PET-MAD-S 1.6 (machine-learned potential) gives CsCd₄N₂As (P4/mmm) a bulk modulus of 42 GPa.
PBEsol predicts that BaRhO₆I (P312) has a bulk modulus of 96 GPa.
PBEsol gives Ca₂Sn₃O₈ (C2/m) a bulk modulus of 116 GPa.
r2SCAN gives Y₂CoNi (P4/mmm) a bulk modulus of 83 GPa.
MACE-MPA-0 (machine-learned potential) gives Na₂YLaO₄ (P2/m) a bulk modulus of 69 GPa.
PBEsol gives LaZr₂Sn (Cmcm) a bulk modulus of 66 GPa.
r2SCAN+D3(BJ) predicts that TiSeS (P4̄m2) has a bulk modulus of 24 GPa.
PBEsol gives Mn₂Co₄AlSn (R3̄m) (on the lattice of Mn2Co4AlGe) a bulk modulus of 277 GPa.
PBEsol predicts that Ba2AgNiSb2 (P-6m2) has a bulk modulus of 51 GPa.
PBEsol predicts that NaLuTe₂ (R3̄m) has a bulk modulus of 33 GPa.
HISS gives Pt₂ZnSi₂ (C2/m) a bulk modulus of 171 GPa.
optB86b-vdW predicts that inverse perovskite Sr₃SnO has a bulk modulus of 49 GPa.